First-principles data

compound & space group & case & method & remark & result \\
\hline
MgNi4S6 & R-3 & ε_[0001] = -1%, uniaxial & PBEsol & - & volume 14.2 Å³/atom \\
GaAl4Sb5 & Imm2 & - & PBEsol & - & density 4.472 g/cm³; mean distance to the nearest neighbour 2.663 Å; lattice constant a 4.360 Å; lattice constant b 21.77 Å; lattice constant c 6.151 Å; mean distance from the Sb site to its 4 nearest neighbours 2.667 Å \\
ZrTi2VC4 & Pmmm & -3.6% isotropic strain within the (001) plane & PET-MAD-S 1.6 (machine-learned potential) & - & volume 10.1 Å³/atom \\
Ge5SiN8 & R-3m & - & mBJ & - & electron effective mass 0.41 m_e \\
MoAs & I41md & +1% isotropic strain within the (001) plane & revPBE & - & density of states within about 0.2 eV of the Fermi level 0.746 states/eV per atom; mean Fermi velocity 3.310 10⁵ m/s; energy relative to the unstrained cell 3.000 meV/atom; mean in-plane stress, positive in tension 2.876 GPa \\
HfPdSi2 & Pmc21 & - & r²SCAN & - & formation energy -0.46 eV/atom \\
cubic double perovskite Ba2YNbO6 & - & ε_[111] = -4.5%, uniaxial & PBEsol & - & electron effective mass 0.60 m_e \\
ZrMoN2 & R-3m & - & PBEsol & doubtful: it includes the strain energy of another functional's geometry & formation energy -1.12 eV/atom \\